DFT results

CrNi3Ir [P21/m, No. 11] was studied in r²SCAN, where its quadrupole coupling size (Ir) equals 46.6 MHz and its highest NQR line (Ir) equals 23.6 MHz.

Within r2SCAN+rVV10, SrSbTe2F [P4/nmm, No. 129] is found to have a quadrupole coupling size (Sb) of 85.8 MHz and a highest NQR line (Sb) of 25.8 MHz.

Co2IrSb6 [P-31m, No. 162] was studied in r²SCAN, where its quadrupole coupling size (Ir) equals 40.2 MHz and its highest NQR line (Ir) equals 20.1 MHz.

Within r2SCAN+U, CsHg2UI6 [R-3, No. 148] is found to have a quadrupole coupling size (Hg) of 17.9 MHz and a highest NQR line (Hg) of 8.95 MHz.

Within r²SCAN, Ba2AuGa4Ge3 [P-4m2, No. 115] is found to have a quadrupole coupling size (Au) of 192 MHz and a highest NQR line (Au) of 95.8 MHz.

CuAu2InO6 [C2/c, No. 15] was studied in r2SCAN+U+rVV10, where its quadrupole coupling size (Au) equals 250 MHz and its highest NQR line (Au) equals 130 MHz.

Within r²SCAN, CaAg2Au [P21/c] is found to have a quadrupole coupling size (Au) of 224 MHz and a highest NQR line (Au) of 118 MHz.

Within r²SCAN, BaIrAs2 [Cmcm, No. 63] is found to have a quadrupole coupling size (Ir) of 131 MHz and a highest NQR line (Ir) of 68.4 MHz.